At the r²SCAN+rVV10 level, Ge2NbOF7 in Pc, No. 7 shows a calculated direct gap E_g^dir of 3.80 eV.